DFT results

formula & system & method & ⁷⁵As nuclear quadrupole coupling constant [MHz] & net unpaired spin inside the atomic Voronoi polyhedron [electrons] \\
\hline
zinc-blende GaAs & Ga vacancy paired with an O dopant on an As site, charge -1, spin 1/2, about Cs symmetry, nucleus: As with 4 Ga at 2.45 to 2.50 Å, 4.17 Å from the atom with the most spin, mean of 2 alike & PBEsol on HSE06 geometries & 13.0 & 0.036 \\